Computed values

CdZn5S5Se (P3m1) | r²SCAN | calculated smallest direct gap 1.796 eV
Ge9C (R3m), uniaxial [0001] strain of +1.6% | GGA-PBEsol | volume 20.9 Å³/atom